compound, space group, case, functional, lowest optical-branch frequency at the BZ center (negative for an imaginary mode) [cm-1]
GaSCl, "P2₁/m, monoclinic", -, rVV10, 67.55
ordered Sn₀.₇₅Ge₀.₂₅O₂, "P4̄m2, tetragonal", at 2.5 gigapascals, HSE12s, 57.36
MnP-type PtGe, -, (100) in-plane biaxial strain of +1.5%, DFT (r2SCAN), 32.79
Cu₂MgSrSi₂, "P3̄m1, trigonal", -, hybrid DFT (HSE06), 94.81